Computed values

Crystal	Case	Method	Remark	Lattice contribution to the thermal conductivity at 300 K with 1 × 10¹⁷ defects per cm³ [W/(m K)]	κL at 300 K with 1 × 10¹⁸ defects/cm³ [W/(m K)]	Lattice thermal conductivity κl (300 K, 1e19 defects/cm³) [W/(m K)]	κ_latt(300 K) at a defect concentration of 1×10²⁰ cm⁻³ [W/(m K)]	κ_lat(300 K) at a defect concentration of 1×10²¹ cm⁻³ [W/(m K)]
4H-carborundum	oxygen incorporated on the carbon sublattice, 4H polytype, hexagonal (h) C site, charge +2, no free-carrier scattering, averaged over directions	PBEsol (partly with r2SCAN force constants) + T-matrix and Boltzmann transport	the same calculation in r2SCAN missed its lab check on dopants that give free carriers; the defect's scattering is probably a little low	425	419	377	244	113